Calculated properties

MnS2O6F2 in P-3 by r²SCAN+U+rVV10 shifted to the HSE06 gap → static index of refraction (electronic only) 1.54, ε_∞ 2.36, refractive index at 589 nm 1.55, birefringence in the long-wavelength limit 0.060, birefringence at 589 nm 0.063, V_d 77
NaLiSr2H6 in Fm-3m by r²SCAN shifted to the HSE06 gap → static index of refraction (electronic only) 1.97, ε_∞ 3.89, refractive index at 589 nm 2.06, direct absorption onset at α = 1 μm⁻¹ 3.83 eV, theoretical onset energy in excess of the band gap E_g 1.15 eV, direct absorption onset at α = 10 μm⁻¹ 4.34 eV
K2Na2Gd4Nb2O13 in C2/c by r²SCAN shifted to the HSE06 gap → static index of refraction (electronic only) 1.90, ε_∞ 3.60, refractive index at 589 nm 1.93, birefringence in the long-wavelength limit 0.013, birefringence at 589 nm 0.015, V_d 40
SrTcTeO6 in P312 by r²SCAN shifted to the HSE06 gap → static index of refraction (electronic only) 1.97, ε_∞ 3.89, refractive index at 589 nm 2.04, birefringence in the long-wavelength limit 0.203, birefringence at 589 nm 0.260, V_d 18